First-principles data

With r2SCAN+rVV10, we obtain for the point defect Au_Cd in Mg3CdTe4 [P-43m] (atomically ordered alloy) a Bader charge of the Au atom (defect charge -1) of -0.22 e.